crystal; system; functional; remark; result
Ru(0001) surface with a monolayer of hydrogen adsorbed at fcc hollow sites; "C atom (in C11H24HfN3, which has no bond to the surface; bonded to 3 H and N; 7.1 Å above the adsorbate-free surface's top heavy atom; one of 5 alike) of reacted HfCp(NMe2)3 (turned into C11H24HfN3 (with H from the slab, with no bond to the surface)), coverage 0.99 × 10¹⁴ cm⁻²"; r2SCAN ΔSCF on r2SCAN+rVV10 geometries; "its lab check passed, but had no case like this; other products may be lower; the hole is probably overscreened in this small cell; a charge-transfer final state, so the main line may lie higher"; binding energy of the C 1s photoemission line (zero at the Fermi level, calibrated using one measured line) 287.28 eV
amorphous SiO2 bearing 4.1 OH groups per square nanometer; "C atom (in a molecule with no bond to the surface; bonded to H, O and C) of intact adsorbed benzaldehyde, coverage 0.69 × 10¹⁴ cm⁻²"; HSE06 ΔSCF on r2SCAN+rVV10 geometries; "its lab check passed, but had no case like this; one small patch, and a learned potential made the glass; the surface is metastable, as it has a lower form; at best metastable, as a reacted form is lower"; C 1s XPS peak position on a binding-energy scale zeroed at the adsorbate-free surface's vacuum level and calibrated with one measured line 293.44 eV
Mo(110), with half a layer of O in threefold hollows (2×1); C atom (bonded to 3 H and C) of intact adsorbed HexSH, coverage 0.89 per nm²; PBEsol ΔSCF on r2SCAN+rVV10 geometries; "its lab check passed, but had no case like this; at best metastable, as a reacted form is lower; the hole is probably overscreened in this small cell"; binding energy of the C 1s photoemission line (zero at the Fermi level, calibrated using one measured line) 284.38 eV
HfO2(-111) (monoclinic, hydroxylated, 2.3 terminal OH nm⁻² + 2.3 bridging OH nm⁻²); "C atom (bonded to H, 2 C and Zr; one of 5 alike) of intact adsorbed ZrCp(NMe2)3, coverage 0.76 × 10¹⁴ cm⁻²"; r2SCAN ΔSCF on r2SCAN+rVV10 geometries; its lab check passed, but had no case like this; C 1s XPS peak position on a binding-energy scale zeroed at the adsorbate-free surface's vacuum level and calibrated with one measured line 290.00 eV
bare (110)-oriented tungsten surface; "C atom (in C8H10O2Ru; bonded to O and Ru, and to 3 W of the surface) of the adsorbed product of the step Ru(dmbd)(CO)3 → Ru(dmbd)(CO)2* + CO* (dmbd = 2,3-dimethylbutadiene), coverage 0.88 × 10¹⁴ cm⁻²"; PBEsol ΔSCF on r2SCAN+rVV10 geometries; "its lab check passed, but had no case like this; the product may have lower forms"; binding energy of the C 1s photoemission line (zero at the Fermi level, calibrated using one measured line) 284.80 eV
amorphous Al2O3 bearing 7.2 OH groups per square nanometer; "C atom (bonded to 2 H, C and N; one of 2 alike) of intact adsorbed trimethyl(pyrrolidino)silane, coverage 0.90 × 10¹⁴ cm⁻²"; r2SCAN ΔSCF on r2SCAN+rVV10 geometries; "its lab check passed, but had no case like this; one small patch, and a learned potential made the glass; the surface is metastable, as it has a lower form; a bond of the surface opens"; C 1s XPS peak position on a binding-energy scale zeroed at the adsorbate-free surface's vacuum level and calibrated with one measured line 291.11 eV
bare β-Si3N4(0001); "C atom (in C9H24HfN3; bonded to 3 H, N and Hf) of the adsorbed product of the step Hf(NEtMe)4 → Hf(NEtMe)3* + NEtMe*, coverage 0.67 per nm²"; HSE06 ΔSCF on r2SCAN+rVV10 geometries; "its lab check passed, but had no case like this; the surface is metastable, as it has a lower form; the product may have lower forms"; C 1s XPS peak position on a binding-energy scale zeroed at the adsorbate-free surface's vacuum level and calibrated with one measured line 292.76 eV
pristine TiN(100); C atom (bonded to H, O and C, and to Ti of the surface) of intact adsorbed benzaldehyde, coverage 0.86 × 10¹⁴ cm⁻²; r2SCAN ΔSCF on r2SCAN+rVV10 geometries; its lab check passed, but had no case like this; binding energy of the C 1s photoemission line (zero at the Fermi level, calibrated using one measured line) 285.31 eV